{"compound": "Ni₅Al₃", "space_group": "Cmmm, no. 65", "system": "off-stoichiometric with 0.2 at% extra Ni, axes chosen so that a < b", "method": "PBEsol + dilute-defect thermodynamics", "remark": "the same calculation in r2SCAN missed its lab check on diffusion in compounds; a lower path may exist; a lower form of the defect may exist", "Ea = E_f + Em for diffusion along [100] mediated by Ni antisite-vacancy pairs at 300 °C, effective value [eV]": 3.36}